{"compound": "LaH2I", "space_group": "R-3m", "method": "PET-OMAD-S+D3(BJ) (machine-learned potential)", "bulk modulus [GPa]": 47}
{"compound": "RhTeBr", "space_group": "P3m1", "method": "BEEF-vdW", "bulk modulus [GPa]": 19}
{"compound": "titanium iron arsenide (TiFeAs)", "space_group": "P-62m", "method": "r2SCAN meta-GGA", "remark": "doubtful: the cells may be in different spin or electronic states, so their differences needn't come from the stated change", "bulk modulus [GPa]": 201}
{"compound": "lanthanum yttrium antimonide (La5Y3Sb8)", "space_group": "R-3m", "method": "PET-OMAD-S (machine-learned potential)", "bulk modulus [GPa]": 54}
{"compound": "Cs-Mg-Cd-Pb compound Cs4MgCdPb2", "space_group": "C2/m", "method": "r2SCAN meta-GGA", "bulk modulus [GPa]": 11}
{"compound": "BaPd3Ni2", "space_group": "P6/mmm", "method": "r2SCAN meta-GGA", "bulk modulus [GPa]": 116}
{"compound": "Ba4SrMgN2Bi2", "space_group": "Cmmm", "method": "r2SCAN meta-GGA", "bulk modulus [GPa]": 42}
{"compound": "CaTa7O9", "space_group": "P4/mmm", "method": "MACE-MPA-0 (machine-learned potential)", "bulk modulus [GPa]": 198}
{"compound": "strontium hafnium tin oxide (Sr3HfSnO7)", "space_group": "I4mm", "method": "MACE-MPA-0 (machine-learned potential)", "bulk modulus [GPa]": 130}
{"compound": "beryllium zinc selenide (BeZn3Se4)", "space_group": "I-42m", "method": "r2SCAN meta-GGA", "bulk modulus [GPa]": 70}
{"compound": "WPt4Ag3", "space_group": "I4/mmm", "method": "EAM (force field)", "bulk modulus [GPa]": 169}
{"compound": "Ti-Pt-Cu compound TiPt3Cu2", "space_group": "Cmmm", "method": "GGA-PBEsol", "bulk modulus [GPa]": 230}
{"compound": "ZnHg3STe3", "space_group": "R3m", "method": "Stillinger-Weber (force field)", "bulk modulus [GPa]": 49}
{"compound": "perovskite MgGeO3", "space_group": "Pnma", "method": "r2SCAN meta-GGA", "bulk modulus [GPa]": 217, "experiment": "bulk modulus = 229 GPa (perovskite)"}
{"compound": "chromium nickel phosphide (CrNi6P)", "space_group": "P4/mmm", "method": "MACE-MPA-0 (machine-learned potential)", "bulk modulus [GPa]": 203}
{"compound": "Ni-Ru compound NiRu4", "space_group": "I4/mmm", "method": "PET-OMat-S (machine-learned potential)", "bulk modulus [GPa]": 256}
{"compound": "Au6BBi2", "space_group": "Fm-3m", "method": "r2SCAN meta-GGA", "bulk modulus [GPa]": 117}
{"compound": "scandium titanium bismuth phosphide (ScTi3Bi2P2)", "space_group": "P-6m2", "system": "28% unlike-species pairs, P3m1 ordering", "method": "GGA-PBEsol", "bulk modulus [GPa]": 103}
{"compound": "AlLa4SiNO8", "space_group": "P21/c", "method": "GGA-PBEsol", "bulk modulus [GPa]": 120}
{"compound": "silver scandium telluride (AgScTe2)", "space_group": "I-42d", "method": "PET-OMat-S (machine-learned potential)", "bulk modulus [GPa]": 35}
{"compound": "GaAlAgLiS4", "space_group": "I-4", "method": "GGA-PBEsol", "bulk modulus [GPa]": 58}
{"compound": "Al4Ga2As5P", "space_group": "P3m1", "method": "PET-OMat-S (machine-learned potential)", "bulk modulus [GPa]": 66}
{"compound": "Zr2CrAu", "space_group": "P4/mmm", "method": "MACE-MPA-0 (machine-learned potential)", "bulk modulus [GPa]": 104}
{"compound": "Mg-Ir-Ni-Ga compound MgIrNiGa", "space_group": "F-43m", "method": "DFT-LDA", "bulk modulus [GPa]": 183}